Computed values

Hf$_{2}$ZrCN$_{2}$ (#139) / PET-MAD-S 1.6 (machine-learned potential) / atomic volume: 12.1 Å^3/atom